LAK on r2SCAN geometries run on amorphous InGaO_x (In/Ga = 1/2), O atom (bonded to 1 In and 2 Ga; to 2 In and 2 Ga without the defect; 2.51 Å from the defect) at an O vacancy (charge +2; the missing O was bonded to 1 In and 2 Ga; nearest metals Ga at 2.4 Å, In at 2.5 Å, Ga at 2.5 Å, In at 3.1 Å and Ga at 3.6 Å) (remark: such values missed their lab check; a learned potential made the glass; includes a lasting rearrangement of the glass) finished: ¹⁷O C_Q = 5.00 MHz
LAK on r2SCAN geometries run on amorphous InZnO_x (In/Zn = 1/3), O atom (bonded to 1 In and 3 Zn; to 1 In and 2 Zn without the defect; 2.77 Å from the defect) at an O vacancy holding one H (charge +1; as H on metal; the missing O was bonded to 1 In and 3 Zn; nearest metals Zn at 1.8 Å, Zn at 2.0 Å, In at 2.4 Å, Zn at 2.5 Å and Zn at 3.0 Å) (remark: such values missed their lab check; a learned potential made the glass; the sign means little, as η is near 1) finished: ¹⁷O C_Q = 2.91 MHz
rev-vdW-DF2 run on Ni(tmeda)(C2H5)Cl adsorbed on Al-terminated NiAl(100), tmeda: tetramethylethylenediamine (remark: this method missed its lab check; a bond is so stretched that an adsorbate may be little more than its pieces; a pose with a barely broken bond is lower; some starts fell apart, so it may be short-lived) finished: E_f [Ni(s)/CH4(g)/NH3(g)/HCl(g)/H2(g) references] = 4.65 eV
HSE06 on r2SCAN geometries run on amorphous InGaO_x (In/Ga = 3/1), O atom (bonded to 4 In at 2.08 to 2.52 Å), pristine, quenched model 7 (remark: such values missed their lab check; a learned potential made the glass) finished: ¹⁷O C_Q = 3.55 MHz
DFT (r2SCAN) run on amorphous mixed oxide of indium, gallium and zinc in the atomic proportions 2:3:1, O atom (bonded to 3 In and 1 Zn; 3.36 Å from the defect) at interstitial H (charge +1; as a hydroxyl; nearest metals Zn at 2.5 Å, Ga at 2.6 Å, In at 2.6 Å, In at 2.7 Å and In at 2.7 Å) (remark: such values missed their lab check; a learned potential made the glass) finished: ¹⁷O C_Q = -2.52 MHz, EFG asymmetry parameter η = 0.39
DFT (r2SCAN) run on amorphous In-Ga-Zn oxide (In:Ga:Zn = 1:1:2), In atom (bonded to 6 O; 2.97 Å from the defect) at interstitial H (charge +1; as a hydroxyl; nearest metals Zn at 2.4 Å, Zn at 2.6 Å, Zn at 2.8 Å, Ga at 2.9 Å and In at 3.0 Å) (remark: not checked against measurements; a learned potential made the glass; includes a lasting rearrangement of the glass; without the cell's charged background, about 0.2 eV higher per unit of positive charge; with the core hole its sign may differ) finished: initial-state In 1s binding energy relative to the average for indium in the defect-free film = -0.11 eV, defect-induced initial-state shift in the In 1s binding energy of the same atom = 0.46 eV
RPBE//rev-vdW-DF2 run on Ti(CH3)2Cp2 adsorbed on Si-terminated C54-TiSi2(111) precovered with 3.9 N(CH3)2 per nm², periodic surface cell of 1.82 square nanometres (remark: the same calculation in rev-vdW-DF2 missed its lab check on clean surfaces; the search may have missed a lower arrangement of the layer) finished: adsorption energy E_ads (negative = bound) = 0.33 eV, ΔΔE_ads vs. clean surface (positive = weaker binding) = -0.04 eV
hybrid DFT (HSE06) run on interstitial O near the interface of Al2O3 on Al0.25Ga0.75N(0001), 0.9 Å into the amorphous Al2O3 from interface 1, the Ga face, (0001), of Al0.25Ga0.75N against Al2O3, bonded to 3 Al at charge +1, bonded to 3 Al at charge -2 (remark: one site in one model; this method missed its lab check) finished: isotropic HFCC (17O) of the atom with the largest spin population, charge state -1 = -34.4 MHz
HSE06-D3(BJ)//r2SCAN+rVV10 run on Si(100)-2×1 fully terminated by H–Si–Si–H dimers, reaction Si-H* + InCp → Si-In* + CpH (ligand exchange on a hydrogen-ended surface), computational cell spanning 1.18 nm^2 (remark: its k-points omit Γ, so the gap may be too wide) finished: energy of the slab's lowest unoccupied state relative to the vacuum level after reaction and removal of any gas-phase product = -3.10 eV
PBE0-D3(BJ)//ωB97X-D3(BJ) run on homogeneous gas-phase protolytic reaction between TaCl4I and HI producing TaCl3I2 and HCl (remark: the same calculation in ωB97M-V missed its lab check on activation energies) finished: enthalpic barrier at 298 K from infinitely separated reactants along the singlet reaction path = 13.1 kJ/mol
DFT (r2SCAN) run on intermetallic RuTi (space group Pm-3m), magnesium diffusion via vacancies, substitutional on the Ti site, paired with V_Ti finished: Q_Bader(Mg), lowest-energy state = 1.58 e, local magnetic moment on Mg in the most stable configuration = 0 μ_B, ground-state relaxation volume = -5.9 Å³, d_min(Mg-Ru) in the lowest-energy configuration = 2.70 Å, d_min(Mg-Ti) in the lowest-energy configuration = 3.01 Å
rev-vdW-DF2 run on Ge(100)-(2×1) surface made up of H–Ge–Ge–OH dimers with all OH groups on one side of the row, band of the Ge-O stretch of OH bonded to Ge (2 modes per cell) at the reacting site after the step O-H* + MoO2Cl2 → O-MoO2Cl* + HCl, slab model with a cell area of 1.3 nm² (remark: the product may have lower forms) finished: harmonic freq. (intensity-weighted avg.) = 580 cm-1
HSE06 ΔSCF on r2SCAN geometries run on m-HfO2, hafnium-site strontium paired with oxygen-site carbon, charge -2, on the O site with 3 Hf at 2.04 to 2.14 Å, atom: Sr with 6 O at 2.28 to 2.65 Å and 1 C at 2.63 Å, part of the defect (remark: such values missed their lab check, which had only other elements) finished: Sr 3d core-level binding energy shift relative to substitutional Sr on the Hf site in charge state -2 = 0.84 eV
DFT (r2SCAN) run on interstitial O in non-crystalline In-Zn oxide of metal ratio In:Zn = 5:1, charge -2, as an oxide ion, with O bonded to In at 2.07 Å, In at 2.18 Å, In at 2.20 Å (remark: a learned potential made the glass) finished: highest harmonic vibrational frequency of the defect atoms (host fixed) = 519 cm-1, Bader charge of that O = -1.29 e
ωB97M-V//r2SCAN+rVV10 run on SiHMe3 adsorbed on bare rutile SnO2(110), molecular adsorption, coverage 0.78 nm⁻² (remark: not checked against measurements; depends on the slab's thickness; at best metastable, as a reacted form is lower in r2SCAN+rVV10) finished: adsorption energy (negative if bound) = -1.37 eV
optB88-vdW//rev-vdW-DF2 run on reaction Ir(EtCp)(cod)* → Ir(cyclo[CH2CH2CHCHCH2CHCHCH])(EtCp)* + H* on Ir(100), cod: 1,5-cyclooctadiene (remark: the same calculation in rev-vdW-DF2 missed its lab check) finished: activation barrier relative to the adsorbed reactant = 0.57 eV, energy of the activated complex relative to the reactant in the gas phase = -1.27 eV
HSE06 on r2SCAN geometries run on amorphous GaZnO_x (Ga/Zn = 5/1), Ga atom (bonded to 4 O; 3.61 Å from the defect) at an O vacancy (charge 0; the missing O was bonded to 1 Ga and 2 Zn; nearest metals Ga at 1.5 Å, Zn at 1.6 Å, Zn at 2.5 Å, Ga at 3.2 Å and Ga at 3.5 Å) (remark: such values missed their lab check; a learned potential made the glass; the sign means little, as η is near 1) finished: ⁷¹Ga quadrupole coupling constant (C_Q) = 14.9 MHz
DFT (PBEsol) run on polar orthorhombic (Pca21) HfO2 with Ba on 3.12% of the cation sites and Nb on 6.25% of the cation sites, stress-free, one quasi-random Hf29Nb2BaO64 cell, uniform polarization reversal with the polar and spacer layers swapping roles (remark: not checked against measurements; another path to the same state is lower) finished: energy barrier to polarisation reversal, ΔE_b = 70.1 meV per formula unit
HSE06 on r2SCAN geometries run on amorphous In-Ga oxide (In:Ga = 1:5), Ga atom (bonded to 4 O; 3.32 Å from the defect) at an O vacancy holding one H (charge -1; as H on metal; the missing O was bonded to 1 In and 2 Ga; nearest metals Ga at 1.8 Å, In at 2.1 Å, Ga at 2.1 Å, Ga at 3.4 Å and Ga at 3.6 Å) (remark: such values missed their lab check; a learned potential made the glass; metals trap two of the electrons, and in HSE06 such forms are almost never as stable as charge +1) finished: ⁷¹Ga quadrupole coupling constant (C_Q) = -18.0 MHz
DFT (r2SCAN) run on C (space group Fd-3m), Ge on C's site next to interstitial H, net spin 1 μB at charge 0 and 0 μB at charge -1, in a metastable form at charge 0 (remark: the pair isn't bound at some charges) finished: mass-weighted atomic displacement between the relaxed 0 and -1 charge states = 0.42 amu^½ Å, largest shift in atomic position between the relaxed 0 and -1 charge states = 0.04 Å
DFT (r2SCAN) run on interstitial oxygen in amorphous indium gallium zinc oxide (In:Ga:Zn = 2:1:3), at a site where it rests at charge 0 as a peroxide ion, with O bonded to Zn at 2.01 Å, Ga at 2.13 Å, Zn at 2.39 Å, and O bonded to Zn at 1.98 Å, Zn at 2.09 Å, In at 2.50 Å (remark: a learned potential made the glass; not checked against measurements, and a related check on crystals missed; a single hole may be bound too weakly; one site in one model; includes a lasting rearrangement of the glass) finished: E_c − ε(1−/2−) = 0.42 eV, ε(1−/2−) − E_v = 0.58 eV
rev-vdW-DF2 run on adatom of Zr on free-standing monolayer ZrNCl (β) (remark: depends on the cell's size; the same atoms are lower as another defect; its spin or shape changed in this method; such values missed their lab check) finished: ε(2+/1+) − E_v = 0.92 eV, E_c − ε(2+/1+) = 0.99 eV, position of the +2/+1 defect transition level relative to E_vac = -5.96 eV
rev-vdW-DF2 run on H(ads) on Mo3Si(110) (Si termination, F precoverage 17.7 nm⁻²), periodic surface cell of 1.35 square nanometres (remark: this method missed its lab check on clean surfaces; the surface itself rearranges) finished: formation energy with H2(g) as the reference state = 0.08 eV, ΔΔE_ads vs. clean surface (positive = weaker binding) = 0.16 eV
r2SCAN+rVV10 with HSE06 band edges run on magnesium zinc selenide MgZnSe2 (space group P-4m2), magnesium-site lithium, ordered structure, atoms exchanged with the bulk elements (remark: not checked against measurements) finished: E_form (E_F at midgap) = 0.92 eV, ground-state defect charge for E_F − E_V = E_g/2 = -1 e
rev-vdW-DF2 run on HCOOH* → HCOO* + H* on Cp-precovered Ru(0001) (1.9 Cp/nm²), periodic surface cell of 1.59 square nanometres finished: breaking O-H bond distance at the TS = 1.32 Å, ν_imag of the transition state (magnitude, slab frozen) = 1046 cm-1, net Bader charge of the adsorbate at the transition state = -0.41 e, ZPE(TS) − ZPE(reactant state) = -0.16 eV
DFT (r2SCAN) run on amorphous In2O3, O atom (bonded to 4 In; 3.68 Å from the defect) at an O vacancy (charge +2; the missing O was bonded to 3 In; nearest metals In at 2.1 Å, In at 2.2 Å, In at 2.4 Å, In at 2.8 Å and In at 3.3 Å) (remark: such values missed their lab check; a learned potential made the glass) finished: ¹⁷O C_Q = 1.25 MHz, EFG asymmetry parameter η = 0.56
r2SCAN+rVV10 run on (101)-oriented alpha-cristobalite SiO2 with a silanol number of 4.9 OH/nm2 (all single silanols), reaction Sn-O-H* + AlMe3 → Sn-O-AlMe2* + CH4 (next cycle's ligand exchange; following O-H* + SnCl4 → O-SnCl3* + HCl and then O-SnCl3* + H2O → O-SnCl2(OH)* + HCl and then O-SnCl2(OH)* + H2O → O-SnCl(OH)2* + HCl and then O-SnCl(OH)2* + H2O → O-Sn(OH)3* + HCl; the grafted Sn is bonded to one O and one OH of the surface), computational cell spanning 1.63 nm^2 (remark: the starting surface has a lower form) finished: length of the new aluminum–oxygen bond in the reaction product = 1.82 Å
PBEsol ΔSCF on r2SCAN+rVV10 geometries run on hydroxylated β-Ga2O3(010) at a terminal OH coverage of 5.8 nm⁻² and a bridging OH coverage of 5.8 nm⁻², surface O atom (bonded to 2 Ga, and to Ti of the adsorbate; 1.8 Å below the adsorbate-free surface's top heavy atom) beside the adsorbed product of the step O-H* + TiCl4 → O-TiCl3* + HCl, coverage 0.73 × 10¹⁴ cm⁻² (remark: its lab check passed, but had no case like this; the product may have lower forms) finished: binding energy E_b of the oxygen 1s level with respect to the vacuum level of the surface without adsorbates (calibrated to one measured line) = 536.00 eV, binding energy offset of the oxygen 1s photoemission peak from the substrate's own peak = 0.23 eV
DFT (r2SCAN) run on intermetallic PtAl2 (space group Fm-3m), CaF2-type lattice, uniaxial strain perpendicular to (100), no lateral (Poisson) relaxation (remark: past the first instability in r2SCAN) finished: ρv² of the slowest elastic wave at 27% elongation = -14.6 GPa, ρv² of the slowest elastic wave at 30% elongation = 9.4 GPa, ρv² of the slowest elastic wave at 33% elongation = 4.8 GPa, ρv² of the slowest elastic wave at 36% elongation = -0.5 GPa
ωB97X-D3(BJ) run on homogeneous gas-phase protolytic reaction between TiH2I2 and H2 producing TiH3I and HI finished: molar reaction entropy Δ_rS at T = 298 K and p = 1 bar = 22.1 J/(mol K), vibrational zero-point term in Δ_rH = -0.1 kJ/mol
a mean-field microkinetic model on RPBE//rev-vdW-DF2 (worse than guessing on published processes) run on thermal ALD of NiSi on Ni/Si-terminated NiSi(111) from Ni(EtCp)2, then SiH4, then H2, doses: 10 Pa for 2 s then 100 Pa for 10 s then 100 Pa for 10 s, with 5 s purges (remark: this model missed its lab check; growth from the precursor alone may be false; the model has no sink for the precursor's carbon, so any that stays limits growth; no growth of NiSi; that may be false, as this functional puts deposition too far uphill) finished: net areal density of Ni atoms added per cycle at 100 °C = 0.00 atoms/nm², net areal density of Si atoms added per cycle at 100 °C = 0.00 atoms/nm², net areal density of Ni atoms added per cycle at 300 °C = 0.00 atoms/nm², net areal density of Si atoms added per cycle at 300 °C = 0.044 atoms/nm², net areal density of Ni atoms added per cycle at 400 °C = 0.00 atoms/nm², net areal density of Si atoms added per cycle at 400 °C = 0.00 atoms/nm²
hybrid DFT (HSE06) run on wurtzite AlN, aluminum-site silver, charge -1, spin 1/2, about C3v symmetry, nucleus: N with 3 Al at 1.81 to 1.84 Å and 1 Ag at 2.18 Å, 3.49 Å from the atom with the most spin, mean of 3 alike finished: ¹⁴N A-tensor eigenvalue of smallest magnitude = -0.32 MHz, nitrogen-14 hyperfine interaction tensor eigenvalue with the middle absolute value = -0.46 MHz, principal ¹⁴N hyperfine coupling constant of largest magnitude = 10.1 MHz, core polarisation term of the ¹⁴N isotropic HFCC = -3.31 MHz